Calculated properties

Within DFT (r2SCAN), Ac2BaH8 [Immm, no. 71] is found to have a mean Bader charge (Ba) of 1.43 e, a mean Bader charge (Ac) of 2.02 e and a mean Bader charge (H) of -0.68 e.
Y2Ni2Pt5Zn [P4/mbm] was studied in DFT (r2SCAN), where its mean Bader charge (Y) equals 1.81 e, its mean Bader charge (Ni) equals -0.03 e, its mean Bader charge (Pt) equals -0.81 e and its mean Bader charge (Zn) equals 0.50 e.
Within r2SCAN+rVV10, Y4AgTe3 [Cmmm] is found to have a mean Bader charge (Ag) of -2.04 e, a mean Bader charge (Y) of 1.66 e and a mean Bader charge (Te) of -1.53 e.
Within DFT (r2SCAN), CeGdPt6 [P4/mmm, no. 123] is found to have a mean Bader charge (Ce) of 1.63 e, a mean Bader charge (Gd) of 1.66 e and a mean Bader charge (Pt) of -0.55 e.